First-principles data

Pd<sub>2</sub>GeBi in Cm, -1% uniaxial strain along [100] / PBE / lattice constant a 6.983 Å / lattice constant b 8.548 Å / lattice constant c 5.437 Å / density 10.59 g/cm³ / mean distance to the nearest neighbour 2.714 Å / shortest distance from Ge to its first shell of neighbours 2.635 Å
Ca<sub>3</sub>H<sub>2</sub>I<sub>4</sub> in I4/mmm / PBEsol / calculated smallest direct gap 2.561 eV
In6Se5S, sheet, -1% biaxial strain in its plane / PBE0@PBE / calculated smallest direct gap 3.196 eV
Ti<sub>2</sub>CN in R-3m / r²SCAN / volume 9.8 Å³/atom